First-principles data

formula; space group; case; theory; remark; result
monoclinic hafnium titanate; P2/c, #13; native O interstitial (Oᵢ), under the most favorable growth conditions for the defect; r2SCAN with HSE06 band edges; further charges may be stable; "ΔE_f(q = +2) with the Fermi energy at the VBM 1.21 eV; ΔE_f(q = +1) with the Fermi energy at the VBM 2.13 eV; ΔE_f(q = 0) with the Fermi energy at the VBM 3.01 eV; ΔE_f(q = -1) with the Fermi energy at the VBM 5.59 eV; ΔE_f(q = -2) with the Fermi energy at the VBM 7.37 eV"
La3ZnAlS7; P63; F on S's site, site 6c at 0.1 0.58 0.27, in the growth that favours it most; r2SCAN with HSE06 band edges; -; "ΔE_f(q = +1) with the Fermi energy at the VBM -1.32 eV; ΔE_f(q = -1) with the Fermi energy at the VBM 4.14 eV"
CsBa2Ta3O10; P4/mmm; Sr on Cs's site, in the growth that favours it most; r2SCAN with HSE06 band edges; -; "ΔE_f(q = +1) with the Fermi energy at the VBM -2.63 eV; ΔE_f(q = 0) with the Fermi energy at the VBM 0.74 eV"
beta-gallia; C2/m, #12; Cl interstitial defect (Clᵢ), under the most favorable growth conditions for the defect; r2SCAN with HSE06 band edges; -; "ΔE_f(q = +1) with the Fermi energy at the VBM 3.11 eV; ΔE_f(q = 0) with the Fermi energy at the VBM 6.30 eV; ΔE_f(q = -1) with the Fermi energy at the VBM 8.68 eV"
α-AgGaO2; R-3m; interstitial Ag, in equilibrium with the phases into which the crystal would decompose; r2SCAN with HSE06 band edges; -; "ΔE_f(q = +1) with the Fermi energy at the VBM 2.26 eV; ΔE_f(q = 0) with the Fermi energy at the VBM 4.24 eV"
triclinic GaSe₂; P1, #1; substitutional Sb impurity at the Se site (Sb_Se), Wyckoff 1a (0.4, 0.49, 0.43), at the chemical potential limit that most favors the defect; r2SCAN+rVV10 with HSE06 band edges; -; "ΔE_f(q = +1) with the Fermi energy at the VBM 0.40 eV; ΔE_f(q = 0) with the Fermi energy at the VBM 1.16 eV; ΔE_f(q = -1) with the Fermi energy at the VBM 2.16 eV"
orthorhombic SrO₃; Aea2, #41; substitutional N impurity at the O site (N_O), 4a position, fractional coordinates 0, 0, 0.47, equilibrated with the crystal's decomposition phases; r2SCAN with HSE06 band edges; -; "ΔE_f(q = +1) with the Fermi energy at the VBM 0.91 eV; ΔE_f(q = 0) with the Fermi energy at the VBM 2.12 eV; ΔE_f(q = -1) with the Fermi energy at the VBM 5.18 eV"
triclinic Hf₃ZrO₈; P1, #1; substitutional Al impurity at the Zr site (Al_Zr), under the most favorable growth conditions for the defect; r2SCAN with HSE06 band edges; further charges may be stable; "ΔE_f(q = +1) with the Fermi energy at the VBM 1.51 eV; ΔE_f(q = 0) with the Fermi energy at the VBM 2.69 eV; ΔE_f(q = -1) with the Fermi energy at the VBM 3.75 eV"